Computed values

hexagonal N6Ta5 in P63/mcm / PBE (remark: doubtful) / average DOS within approximately ±0.4 eV of the Fermi level: 0.276 states/eV per atom